Formula & Symmetry & Method & Result \\
\hline
monoclinic Sr$_{3}$Al$_{2}$O$_{6}$ & No. 8 & r²SCAN & density 3.69 g/cm3; E$_{hull}$ (compound itself excluded from the hull) 83 meV per atom; cohesive energy 5.82 eV per atom \\
monoclinic Li$_{4}$Ca$_{3}$Si$_{2}$N$_{6}$ & No. 12 & r²SCAN & density 2.87 g/cm3; E$_{hull}$ (compound itself excluded from the hull) -28 meV per atom; cohesive energy 4.53 eV per atom \\
cubic MgRu$_{4}$Si$_{3}$ & No. 229 & r²SCAN & density 8.42 g/cm3; E$_{hull}$ (compound itself excluded from the hull) 22 meV per atom; cohesive energy 5.67 eV per atom; density of states at the Fermi level 0.41 per eV per atom \\
hexagonal HfMoC$_{2}$ & No. 194 & r²SCAN & density 11.08 g/cm3; E$_{hull}$ (compound itself excluded from the hull) -6 meV per atom; cohesive energy 7.44 eV per atom; density of states at the Fermi level 0.03 per eV per atom \\
cubic Ti$_{6}$Ga$_{2}$O & No. 225 & r²SCAN & density 5.55 g/cm3; E$_{hull}$ (compound itself excluded from the hull) 27 meV per atom; cohesive energy 5.02 eV per atom \\
trigonal AlSiO$_{3}$ & No. 162 & r2SCAN+rVV10 & density 3.20 g/cm3; E$_{hull}$ (compound itself excluded from the hull) 88 meV per atom; cohesive energy 6.40 eV per atom \\
monoclinic SbNS$_{2}$F$_{6}$ & No. 12 & rev-vdW-DF2 & density 3.08 g/cm3; E$_{hull}$ (compound itself excluded from the hull) 63 meV per atom \\
tetragonal TiTaC$_{2}$ & No. 123 & r²SCAN & density 9.85 g/cm3; E$_{hull}$ (compound itself excluded from the hull) -1 meV per atom; cohesive energy 7.87 eV per atom; density of states at the Fermi level 0.29 per eV per atom \\